Q: What does vdW-DF-C09 give for CdZn2HgSe3Te [Cm] (Cm configuration, 50% heteroatomic pairs) (remark: doubtful: it includes the strain energy of another functional's geometry)?
A: The configurational energy relative to the ordered Cm structure containing 67% unlike pairs is 6.325 meV atom⁻¹.

Task: estimate the TPSS result for Ag2HgSiSeTe3 [P1] (remark: doubtful: it includes the strain energy of another functional's geometry).
Answer: configurational energy relative to the ordered Cm structure containing 67% unlike pairs 43.33 meV atom⁻¹

Task: estimate the r²SCAN result for Ag2CdSiSTe3 [P1] (P1 configuration, 67% heteroatomic pairs).
Answer: configurational energy relative to the ordered Cm structure containing 67% unlike pairs -7.039 meV atom⁻¹

Task: estimate the HSEsol result for Fe3Co6Ni2Pd4 [Cm] (Cm order with 33% unlike pairs) (remark: doubtful: it includes the strain energy of another functional's geometry).
Answer: configurational energy relative to the ordered Cm structure containing 67% unlike pairs 25.61 meV atom⁻¹

Task: estimate the MS1 result for Mg2AgGaTe3Se [Cc] (remark: doubtful: it includes the strain energy of another functional's geometry).
Answer: configurational energy relative to the ordered Cm structure containing 67% unlike pairs 14.30 meV atom⁻¹

Task: estimate the LDA result for Ag2CdSnSTe3 [Cc] (remark: doubtful: it includes the strain energy of another functional's geometry).
Answer: configurational energy relative to the ordered Cm structure containing 67% unlike pairs 2.147 meV atom⁻¹

Q: What does WC give for Cu2HgSiSeTe3 [Cc] (remark: doubtful: it includes the strain energy of another functional's geometry)?
A: The configurational energy relative to the ordered Cm structure containing 67% unlike pairs is 80.07 meV atom⁻¹.

Task: estimate the r²SCAN result for Cu2CdGeSeS3 [P1] (P1 configuration, 67% heteroatomic pairs).
Answer: configurational energy relative to the ordered Cm structure containing 67% unlike pairs 15.11 meV atom⁻¹